DFT results

Crystal	System	Theory	Remark	Result
amorphous 1:1:2 indium-gallium-zinc oxide	O atom (bonded to 2 In and 1 Zn; 3.87 Å from the defect) at interstitial H (charge +1; as a hydroxyl; nearest metals Ga at 2.5 Å, Zn at 2.6 Å, Zn at 2.6 Å, Ga at 2.7 Å and In at 2.7 Å)	HSE06 on r²SCAN geometries	such values missed their lab check; a learned potential made the glass	¹⁷O quadrupolar coupling constant C_Q 5.68 MHz
amorphous 1:3:6 indium-gallium-zinc oxide	O atom (bonded to 2 Ga and 2 Zn; 3.00 Å from the defect) at an O vacancy holding one H (charge +1; as H on metal; the missing O was bonded to 1 In and 2 Zn; nearest metals Zn at 1.9 Å, In at 2.1 Å, Zn at 2.4 Å, Zn at 3.0 Å and Zn at 3.0 Å)	r2SCAN	such values missed their lab check; a learned potential made the glass	¹⁷O quadrupolar coupling constant C_Q -1.99 MHz; asymmetry ηQ of the quadrupole coupling tensor 0.57
amorphous InGaZnO4 of low density (5.53 g/cm³)	O atom (bonded to 1 In, 1 Ga and 1 Zn at 1.83 to 2.10 Å), defect-free, quenched sample 6	LAK on r²SCAN geometries	such values missed their lab check; a learned potential made the glass	¹⁷O quadrupolar coupling constant C_Q 4.68 MHz
amorphous Ga2O3	O atom (bonded to 4 Ga at 1.92 to 2.24 Å), defect-free, quenched sample 2	r²SCAN with semicore states	such values missed their lab check; a learned potential made the glass	¹⁷O quadrupolar coupling constant C_Q -2.70 MHz
amorphous 3:1:1 indium-gallium-zinc oxide	O atom (bonded to 2 In, 1 Ga and 1 Zn; 3.11 Å from the defect) at an O vacancy (charge 0; the missing O was bonded to 2 In and 2 Zn; nearest metals In at 1.7 Å, Zn at 2.1 Å, In at 2.2 Å, Zn at 2.6 Å and Ga at 3.2 Å)	r2SCAN	such values missed their lab check; a learned potential made the glass	¹⁷O quadrupolar coupling constant C_Q 2.98 MHz; asymmetry ηQ of the quadrupole coupling tensor 0.28
non-crystalline In-Zn oxide of metal composition In:Zn = 1:5	O atom (bonded to 4 Zn; 3.13 Å from the defect) at an O vacancy (charge +2; the missing O was bonded to 4 Zn; nearest metals Zn at 1.9 Å, Zn at 2.0 Å, Zn at 2.1 Å, Zn at 2.5 Å and Zn at 2.9 Å)	HSE06 on r²SCAN geometries	such values missed their lab check; a learned potential made the glass	¹⁷O quadrupolar coupling constant C_Q -2.06 MHz
non-crystalline Ga-Zn oxide of metal composition Ga:Zn = 2:1	O atom (bonded to 2 Ga and 1 Zn; 3.10 Å from the defect) at interstitial H (charge +1; as a hydroxyl; nearest metals Ga at 2.4 Å, Zn at 2.5 Å, Ga at 2.7 Å, Ga at 2.8 Å and Zn at 2.8 Å)	LAK on r²SCAN geometries	such values missed their lab check; a learned potential made the glass	¹⁷O quadrupolar coupling constant C_Q 5.03 MHz
amorphous 3:2:1 indium-gallium-zinc oxide	O atom (bonded to 1 In and 2 Ga; to 2 In and 2 Ga without the defect; 3.62 Å from the defect) at interstitial H (charge +1; as a hydroxyl; nearest metals In at 2.5 Å, In at 2.7 Å, In at 2.7 Å, In at 2.9 Å and Ga at 2.9 Å)	HSE06 on r²SCAN geometries	such values missed their lab check; a learned potential made the glass	¹⁷O quadrupolar coupling constant C_Q 4.07 MHz
non-crystalline In-Zn oxide of metal composition In:Zn = 1:3	O atom (bonded to 3 In and 2 Zn; 3.03 Å from the defect) at an O vacancy (charge 0; the missing O was bonded to 3 In and 1 Zn; nearest metals In at 2.0 Å, In at 2.0 Å, In at 2.7 Å, Zn at 2.7 Å and Zn at 2.9 Å)	HSE06 on r²SCAN geometries	such values missed their lab check; a learned potential made the glass; it may ionize in a larger cell	¹⁷O quadrupolar coupling constant C_Q -1.80 MHz
non-crystalline Ga-Zn oxide of metal composition Ga:Zn = 1:5	O atom (bonded to 1 Ga and 2 Zn; 3.18 Å from the defect) at an O vacancy holding one H (charge +1; as H on metal; the missing O was bonded to 1 Ga and 3 Zn; nearest metals Zn at 1.5 Å, Zn at 2.1 Å, Zn at 2.1 Å, Ga at 2.4 Å and Zn at 3.4 Å)	LAK on r²SCAN geometries	such values missed their lab check; a learned potential made the glass	¹⁷O quadrupolar coupling constant C_Q 5.27 MHz
amorphous In-Ga-Zn oxide (In:Ga:Zn = 2:1:1)	O atom (bonded to 4 In; 3.49 Å from the defect) at interstitial H (charge -1; as a hydroxyl; nearest metals Ga at 2.4 Å, In at 2.7 Å, In at 2.7 Å, In at 2.8 Å and In at 2.8 Å)	LAK on r²SCAN geometries	such values missed their lab check; a learned potential made the glass; metals trap two of the electrons, and in HSE06 such forms are almost never as stable as charge +1; the sign means little, as η is near 1	¹⁷O quadrupolar coupling constant C_Q -1.73 MHz
amorphous 1:3:2 indium-gallium-zinc oxide	O atom (bonded to 3 In and 1 Zn; 3.16 Å from the defect) at an O vacancy (charge 0; the missing O was bonded to 1 In, 1 Ga and 1 Zn; nearest metals Ga at 1.4 Å, Zn at 1.6 Å, In at 2.4 Å, Ga at 3.1 Å and In at 3.4 Å)	r2SCAN	such values missed their lab check; a learned potential made the glass	¹⁷O quadrupolar coupling constant C_Q 2.78 MHz; asymmetry ηQ of the quadrupole coupling tensor 0.40
non-crystalline Ga-Zn oxide of metal composition Ga:Zn = 1:2	O atom (bonded to 1 Ga and 3 Zn; to 3 Zn without the defect; 3.99 Å from the defect) at an O vacancy holding one H (charge -1; as H on metal; the missing O was bonded to 1 Ga and 3 Zn; nearest metals Zn at 1.5 Å, Zn at 1.6 Å, Zn at 1.8 Å, Zn at 2.0 Å and Zn at 3.3 Å)	r2SCAN	such values missed their lab check; a learned potential made the glass; metals trap two of the electrons, and in HSE06 such forms are almost never as stable as charge +1	¹⁷O quadrupolar coupling constant C_Q 2.66 MHz; asymmetry ηQ of the quadrupole coupling tensor 0.14
non-crystalline In2O3	O atom (bonded to 4 In; 3.03 Å from the defect) at interstitial H (charge -1; as H on metal; nearest metals In at 1.8 Å, In at 2.3 Å, In at 2.5 Å, In at 2.5 Å and In at 3.2 Å)	HSE06 on r²SCAN geometries	such values missed their lab check; a learned potential made the glass; usually not the lowest form at this charge	¹⁷O quadrupolar coupling constant C_Q 1.65 MHz
non-crystalline In-Ga oxide of metal composition In:Ga = 1:5	O atom (bonded to 2 Ga; to 3 Ga without the defect; 2.00 Å from the defect) at an O vacancy holding one H (charge -1; as H on metal; the missing O was bonded to 3 Ga; nearest metals Ga at 2.1 Å, Ga at 2.2 Å, Ga at 2.3 Å, Ga at 3.1 Å and Ga at 3.7 Å)	r2SCAN	such values missed their lab check; a learned potential made the glass; metals trap two of the electrons, and in HSE06 such forms are almost never as stable as charge +1; includes a lasting rearrangement of the glass	¹⁷O quadrupolar coupling constant C_Q -6.08 MHz; asymmetry ηQ of the quadrupole coupling tensor 0.78
non-crystalline In-Ga oxide of metal composition In:Ga = 3:1	O atom (bonded to 4 In; 3.61 Å from the defect) at an O vacancy (charge +2; the missing O was bonded to 4 In; nearest metals In at 2.0 Å, In at 2.2 Å, In at 2.3 Å, In at 3.0 Å and Ga at 3.2 Å)	LAK on r²SCAN geometries	such values missed their lab check; a learned potential made the glass	¹⁷O quadrupolar coupling constant C_Q 1.71 MHz